DFT results

Crystal, Symmetry, Case, Functional, Remark, Result
"SiH2Cl/MoSi2(110) (tetragonal phase, Mo/Si-terminated)", -, -, RPBE//rev-vdW-DF2, the same calculation in rev-vdW-DF2 missed its lab check, "ΔEf (vs. SiH4(g), HCl(g), H2(g)) -1.28 eV"
gaseous Cu(thd)2, -, "from the crystal with space group P21/c, 2 formula units per primitive cell", rev-vdW-DF2, -, electric dipole moment 0.18 D; lowest harmonic vibrational wavenumber 5 cm^-1; average Cu–O bond length 1.922 Å
"InGaZnO4 (amorphous, low density, 5.24 g/cm³)", -, "O atom (neighbours Ga at 1.80 Å (which has 4 O), Zn at 1.92 Å (4 O), Zn at 1.94 Å (2 O); 2.68 Å from the defect) at an O vacancy (charge 0; the missing O was bonded to 1 Ga and 2 Zn; nearest metals Zn at 1.4 Å, Zn at 1.6 Å, Ga at 1.6 Å, Zn at 3.5 Å and Ga at 3.6 Å), 1 eV broadening, energy scale calibrated to ZnO's measured peak", r2SCAN with a full core hole, such values missed their lab check; a learned potential made the glass, onset energy of the oxygen K-edge NEXAFS spectrum at the 0.25 Mb level 531.97 eV; centroid energy of the O K-edge absorption spectrum between 528 and 548 eV 538.53 eV; oxygen K-edge absorption peak energy (1st of 2 peaks) 534.1 eV; energy position of oxygen K-edge XANES peak 2 of 2 536.4 eV
reaction Cu(iPr-amd)* → Cu(CH3CH(CH2)NC(CH3)NCH(CH3)CH3)* + H* on Al-terminated θ-CuAl2(001) precovered with 6.6 CH3 per nm², -, "1.83 nm² cell, iPr-amd: N,N'-diisopropylacetamidinate", harmonic transition-state theory on RPBE//rev-vdW-DF2, "the surface itself rearranges; the layer rearranges into a higher form than its reference, and a lower one may exist; may be too fast, as any rise to the separated fragments isn't counted", "lg(k_fwd/s⁻¹) at 200 °C -6.5; lg(k_fwd/s⁻¹) at 300 °C -3.2; lg(k_fwd/s⁻¹) at 400 °C -0.8; log10 of the reactive uptake coefficient at 300 °C, excluding site blocking by the layer -23.0"
OSiO(ads) → SiO(ads) + O(ads) on the Rh(211) surface, -, -, rev-vdW-DF2, this method missed its lab check, barrier height from the adsorbed reactant to the transition state 1.42 eV
4H-silicon carbide, -, "vacancy-nitrogen pair (V(C)–N(C)), in the lowest form on its migration path", DFT-PBEsol, a rival form or path lies close; the pair may not be bound; not checked against measurements, "relaxation volume in charge state +2 with the Fermi level at the valence band maximum -3.6 Å³; relaxation volume for q = +2, EF at the CBM -3.3 Å³"
CH2CCHCCH adsorbed on the Al-terminated RuAl(100) surface, -, -, RPBE//rev-vdW-DF2, the same calculation in rev-vdW-DF2 missed its lab check on binding energies, "ΔG_ads (harmonic approximation, 200 °C, 10 Pa) -0.24 eV; ΔG_ads (harmonic approximation, 300 °C, 10 Pa) 0.09 eV; ΔG_ads (harmonic approximation, 400 °C, 10 Pa) 0.41 eV"
aqueous cleavage of the Si-O bond of SiF2-O in the ring SiF2O(SiH2O) (a cluster model of strained SiO2) by F⁻, -, "3 further explicit waters, etchant at 1 mol/L, associative path", DLPNO-CCSD(T)/CBS//B3LYP-D4 plus ωB97M-V/SMD solvation, "this method missed its lab check; no saddle was found, so a constrained structure stands in for it; in ωB97M-V/SMD it lies below a neighboring minimum, so is no barrier from that side", "ΔG‡(TS1) vs. separated reactants (Si–F formation, 25 °C) 36.5 kJ mol⁻¹"
clean (111) facet of Cu, -, "tris(dimethylamino)silane adsorbed, 0.88 nm² cell, gas at 10 Pa", transition-state theory on r2SCAN+rVV10, -, "log10(θ) at adsorption-desorption equilibrium for the intact molecule, 250 °C, reactions ignored -4.4"
scandium trialuminide, Pm-3m, "randomly distributed N interstitials, 2.9 per 100 lattice sites", DFT-PBEsol, -, density of states at the Fermi level 0.34 states/(eV atom)
atomic H adsorbed on Co/Si-terminated CoSi(100) precovered with 12.8 Si per nm², -, 1.56 nm² cell, optB88-vdW//rev-vdW-DF2, the same calculation in rev-vdW-DF2 missed its lab check on clean surfaces, E_form (ref. H2(g)) -0.62 eV
"Sc/Nb co-substituted Pca2₁ HfO2 (Sc on 6.25% of cation sites, Nb on 6.25% of cation sites)", -, "stress-free, one quasi-random Hf28Sc2Nb2O64 cell, lowest unconstrained path found for polarization reversal in 32 formula units", r2SCAN+rVV10, not checked against measurements, polarization switching barrier 54.5 meV per formula unit